Zr5CS5 in C2/m by r2SCAN => nearest neighbours (Zr–C) 2.23 Å, nearest neighbours (Zr–S) 2.56 Å
monoclinic Ag2GeF8 in No. 12 by r2SCAN+rVV10 => nearest neighbours (Ge–F) 1.79 Å, nearest neighbours (Ag–F) 2.03 Å
monoclinic calcium aluminum germanide (Ca3Al2Ge2) in No. 12 by r2SCAN => nearest neighbours (Al–Ge) 2.50 Å, nearest neighbours (Ca–Ge) 3.05 Å, nearest neighbours (Ca–Al) 3.16 Å
CuSO4 in P21/m by r2SCAN+U+rVV10 => nearest neighbours (S–O) 1.45 Å, nearest neighbours (Cu–O) 1.98 Å
WFeP8 in P-31c by r2SCAN => nearest neighbours (Fe–P) 2.23 Å, nearest neighbours (P–P) 2.24 Å, nearest neighbours (W–P) 2.49 Å
cubic Sc-Au-Sn compound ScAu2Sn in No. 225 by r2SCAN => nearest neighbours (Au–Sn) 2.94 Å, nearest neighbours (Sc–Au) 2.94 Å
YHfZn4 in Pmmm by r2SCAN => nearest neighbours (Zn–Zn) 2.41 Å, nearest neighbours (Hf–Zn) 2.95 Å, nearest neighbours (Y–Zn) 3.03 Å
monoclinic Li2UGeTe4 in No. 10 by r2SCAN+rVV10 => nearest neighbours (Ge–Te) 2.99 Å, nearest neighbours (Li–Te) 3.00 Å, nearest neighbours (U–Te) 3.01 Å